Computed values

Q: What does LAK give for Hf₂RhAu₃ (P4mm) (-0.5% uniaxial strain along [110])?
A: The calculated band gap is 0.0 eV.

Q: What does HISS give for Sr2Ru2NiIrAs4 (C222) (-3.6% biaxial strain in the (010) plane, other dimensions held)?
A: The calculated band gap is 0.0 eV.

Task: estimate the DFT-HSE06 result for Zn (C2/m).
Answer: calculated band gap 0.0 eV
In the lab, Zn (phase not stated) shows a band gap of 0 eV (a metal, no gap).

Task: estimate the rSCAN result for Sc₃GeSe₂ (Immm).
Answer: calculated band gap 0.0 eV

Q: What does DFT-PBEsol give for low cristobalite (SiO₂)?
A: The calculated band gap is 5.6 eV.
In experiments on SiO2 (quartz, P3121), the band gap is 9.0 eV (approximate).

Q: What does DFT-r2SCAN give for KSiO₂H (Cmcm) (on the lattice of KCO2H)?
A: The calculated band gap is 2.4 eV.

Task: estimate the HSEsol result for ordered Ge₀.₂₅Sn₀.₇₅O₂ (C2/m) (on the lattice of HfSn3O8).
Answer: calculated band gap 1.9 eV

Task: estimate the HISS result for SrCaAu₂Ga₂ (P3̄m1) (-1.5% uniaxial strain along [1-100]).
Answer: calculated band gap 0.0 eV

Task: estimate the DFT-HSE06 result for Cd2Si2PAs3 (C2).
Answer: calculated band gap 1.7 eV

Task: estimate the GLLB-SC result for MgGePAs (I2₁2₁2₁) (on the lattice of MgSnPAs).
Answer: calculated band gap 1.5 eV

Task: estimate the DFT-PBEsol result for RbTaO3 (Cmmm) (on the lattice of KTaO3).
Answer: calculated band gap 2.2 eV

Task: estimate the HSE06+D3(BJ) result for SnPtS₂Se₂ (P3̄m1) (+2% biaxial strain in the (0001) plane, other dimensions held).
Answer: calculated band gap 0.5 eV

Q: What does DFT-r2SCAN give for MnTe (Cmc2₁) (+0.8% uniaxial strain along [100])?
A: The calculated band gap is 2.0 eV.
As measured, unstrained MnTe (P63/mmc) has a band gap of 1.3 eV (approximate).

Task: estimate the HSE06+D3(BJ) result for GaBNAs (P6̄m2) (at 2 GPa) (remark: doubtful: the gap is so narrow that the bands may be crossed or inverted).
Answer: calculated band gap 0.1 eV

Q: What does N12 give for SnSi₂ (P3m1) (+1.2% biaxial strain in the (0001) plane)?
A: The calculated band gap is 0.2 eV.

Q: What does r²SCAN+D3(BJ) give for ordered Mg₀.₅Zn₀.₅O (P3m1) (+4.5% uniaxial strain along [0001], other dimensions held)?
A: The calculated band gap is 2.1 eV.
In experiments on Mg0.5Zn0.5O (alloy), the band gap is 4.5 eV (film, metastable solid solution).